Calculated properties

1. KYZnTe3 [Cmcm]: r2SCAN+rVV10 shifted to the HSE06 gap calculated onset above band gap 0.22 eV, onset of direct absorption at 10 per μm 2.86 eV, direct absorption at 589 nm 0.00 per μm, efficiency of an ideal solar cell 0.5 μm thick by direct absorption 14.4 %
2. Co2MnS4 [Imma]: r²SCAN site moments (Mn) 3.39 μB